Simulation summary

CdO, (10-10) film, about 12 Å thick by HSE06@PBE => electron affinity 5.59 eV